Simulation summary

Within HSE, BaV₂F₁₂ in R-3m, rhombohedral is found to have a calculated Eg (direct) of 5.00 eV, a calculated density of 3.21 g/cc and a decomposition energy (negative if stable) of -56 meV per atom. Rb₂K₄CdP₂Te in R-3m, rhombohedral was studied in HSE, where its calculated Eg (direct) equals 1.73 eV and its calculated electronic band gap Eg with SOC included equals 1.56 eV. Within HSE, aluminum fluoride (AlF₃) in P4₁2₁2, tetragonal is found to have a calculated Eg (direct) of 8.66 eV. Experiment gives AlF3 (R-3c) a band gap of 11.0 eV (approximate value). Within HSE, ZnFe₂S₄ in Pc, monoclinic is found to have a calculated Eg (direct) of 2.24 eV. Within HSE, K₂NaLiNb₄O₈ in P3m1, trigonal is found to have a calculated Eg (direct) of 2.33 eV and a calculated electronic band gap Eg with SOC included of 2.18 eV. Within HSE, scandium(III) sulfide (Sc₂S₃) in Fddd, orthorhombic is found to have a calculated Eg (direct) of 2.02 eV. In the lab, Sc2S3 (Fddd) shows a band gap of 2.8 eV. HgBeSe₂ in I-42d, tetragonal was studied in HSE, where its calculated Eg (direct) equals 1.89 eV, its calculated density equals 6.85 g/cc and its decomposition energy (negative if stable) equals 34 meV per atom. Ga₂ZrO₅ in P2₁/c, monoclinic was studied in r²SCAN, where its calculated Eg (direct) equals 4.05 eV. Ba₁₂Lu₅Bi₉O₄₂ in I4/m, tetragonal was studied in r2SCANh, where its calculated Eg (direct) equals 0.86 eV, its calculated density equals 7.96 g/cc and its decomposition energy (negative if stable) equals 38 meV per atom. indium diiodide (InI₂) in Pnna, orthorhombic was studied in HSEsol, where its calculated Eg (direct) equals 2.29 eV, its calculated density equals 4.86 g/cc and its decomposition energy (negative if stable) equals -14 meV per atom. In the lab, InI2 (Pnna) shows a density of 4.71 g/cm³ (298 K). Within HSE, spinel CoRh₂S₄ is found to have a calculated Eg (direct) of 1.56 eV. TiTc2O6 in Pbcn was studied in r2SCAN+U, where its calculated Eg (direct) equals 1.25 eV.